DFT results

[HSE] KSmSeS (space group R3m) (remark: 4f levels left out): calculated band gap E_g = 2.80 eV
[r2SCAN+rVV10] C9H4FeN2O4 (space group P2_1/c): E_f = -0.43 eV/atom